Calculated properties

Ba3HfSn2O9 (P-3m1), at 600 K by DFT-r2SCAN => frequency ω at which the normalized cumulative κL reaches 50% 69 cm^-1, frequency ω at which the normalized cumulative κL reaches 90% 280 cm^-1
K6CoSe4 (P6_3mc), K 2p core level, reference: potassium, in space group 229 by DFT-r2SCAN => EB measured from E_VBM 293.04 eV, BE shift -1.56 eV, initial-state shift -2.39 eV, final-state contribution to the CLS 0.83 eV
Ba2PdF6 (Cmce) by DFT-r2SCAN (remark: without LO-TO splitting) => ω_max(Γ) 525 cm^-1
SrYCuSe3 (Cmcm), holes by r²SCAN + spin-orbit coupling => S (900 K, doping 1e+18 cm⁻³) 682 μV K⁻¹, S (900 K, doping 1e+19 cm⁻³) 487 μV K⁻¹, S (900 K, doping 1e+20 cm⁻³) 295 μV K⁻¹, S (900 K, doping 1e+21 cm⁻³) 131 μV K⁻¹